Calculated properties

| Compound | Functional | Magnetic moment per atom [μB/atom] |
|---|---|---|
| tetragonal HgO | rev-vdW-DF2 | 0.0 |